Computed values

LAK on r2SCAN geometries predicts that an O atom (bonded to 1 Ga and 2 Zn; 3.01 Å from the defect) at an O vacancy holding one H (charge -1; as H on metal; the missing O was bonded to 2 In and 2 Ga; nearest metals Ga at 2.1 Å, In at 2.4 Å, Ga at 2.4 Å, In at 2.8 Å and In at 3.2 Å) in a-InGaZnO4 (cooling rate 270 K/ps) (remark: such values missed their lab check; a learned potential made the glass; it may ionize in a larger cell; metals trap two of the electrons, and in HSE06 such forms are almost never as stable as charge +1; includes a lasting rearrangement of the glass) has a nuclear quadrupole coupling constant C_Q of ¹⁷O of 4.26 MHz.